* NaLiTaNbO6 (space group R3, No. 146): DFT (PBEsol) harmonic average of the effective mass of holes over crystal directions 2.761 m_0, Voigt–Reuss–Hill shear modulus 70.26 GPa, Young's modulus (Voigt–Reuss–Hill average) 175.7 GPa, c11 212.3 GPa, c12 55.04 GPa, c13 73.41 GPa
* lead zirconium titanium oxide (Pb3ZrTi2O9) (space group P4mm, No. 99), neutral zirconium self-interstitial, 30-site supercell: DFT (LDA) maximum atomic displacement in the host lattice 1.001 Å
* Sb4SeTe5 (space group P2/m), sheet, 1 layer: r2SCAN+D3(BJ) m_e* 0.12 m_0
* ZrSiO4 (space group I-4m2, No. 119): DFT (PBE) cell parameter a 3.753 Å, length of lattice vector c 9.958 Å, density 4.340 g/cm^3, avg. NN distance r_NN 1.845 Å, minimum atomic pair distance r_min 1.752 Å; vs experimental value: ZrSiO4 (zircon, I41/amd): density 4.669 g/cm³ (at STP)
* GaAl2N3 (space group P2), neutral H interstitial, 24-atom cell, from the pure elements: DFT (LDA) (remark: doubtful: it includes the strain energy of another functional's geometry) E_f 2.88 eV
* GeSb2Te4, neutral vacant tellurium site (next to 6 Sb) in a sheet, 28-site supercell: BLYP (remark: doubtful) ionization potential (IP) 4.27 eV
* C54-TiSi2, (010) slab, film thickness 8.2 Å: DFT (PBEsol) surface energy 2.17 J/m^2
* titanium vanadium tungsten nitride (Ti2VW3N6) (space group Imm2, No. 44): MACE-MPA-0 (machine-learned potential) cell volume per atom 9.6 Å³ per atom
* GaSb-I: DFT (PBEsol) cell volume per atom 28.5 Å³ per atom
* GeAsSe (space group Pnna, No. 52), 2D form, 1L: r2SCAN+D3(BJ) m_e* 0.61 m_0
* InAl2P2As (space group P3m1, No. 156), selenium-on-phosphorus substitution (next to 1 Al and 3 In), 1 out of 8: PBE+D3(BJ) (remark: doubtful: it includes the strain energy of another functional's geometry) energy of substitution 0.42 eV
* monoclinic HfO2, (001) slab, film thickness 5.3 Å: DFT (PBE) surface energy 1.12 J/m^2
* AsPNb2O8 (space group Pc, No. 7): DFT (PBE) (remark: doubtful: it includes the strain energy of another functional's geometry) ΔE_f -2.06 eV per atom
* LiPt3CdZn3 (space group P-4m2): DFT (PBEsol) cell parameter a 3.778 Å, length of lattice vector c 8.146 Å
* Fe2PtPd (space group Cmmm): EAM (force field) Voigt–Reuss–Hill shear modulus 58.08 GPa, Young's modulus (Voigt–Reuss–Hill average) 158.4 GPa, ν_VRH 0.364
* TaW2 (space group Fmmm), (001) surface, 20.2 Å film: DFT (PBEsol) mean density of states in a window of roughly ±0.2 eV centred on E_F 0.547 states/eV per atom
* calcium germanide (CaGe) (space group Cmcm, No. 63), (001) slab, film thickness 15.7 Å: DFT (LDA) surface energy 0.88 J/m^2
* C15 ZrV2 (space group Fd-3m, No. 227), niobium-on-zirconium substitution, 1 out of 8: DFT (PBEsol) energy of substitution -0.20 eV
* CdHgSeTe (space group P3m1, No. 156), chlorine-on-selenium substitution, 25% Cl-doped: DFT (PBEsol) cell parameter a 4.518 Å, length of lattice vector c 7.308 Å, mean dopant–neighbour distance over the 4 closest atoms 2.914 Å, per-atom volume change ΔV/V_0 2.677 %
* Ga2PAs (space group R3m, No. 160), neutral antisite gallium on the phosphorus sublattice (site 2 of 2), 32-atom supercell, referenced to the pure elements: DFT (PBE) (remark: doubtful: it includes the strain energy of another functional's geometry) E_f 2.31 eV
* B2O3 (space group R-3c), sheet, 4 layers: DFT (LDA) calculated energy gap 4.47 eV; vs experimental value: bulk B2O3 (phase not stated): band gap 9.0 eV
* MoSeTe (space group R3m): DFT (LDA) calculated energy gap 0.53 eV
* orthorhombic RuB2, neutral boron self-interstitial, 24-atom simulation cell, B-rich chemical potentials: DFT (PBEsol) E_f 2.82 eV
* hafnium titanium silicide (HfTiSi2) (space group P2_1/m, No. 11), (010) slab, film thickness 7.4 Å: DFT (PBEsol) mean density of states in a window of roughly ±0.2 eV centred on E_F 0.602 states/eV per atom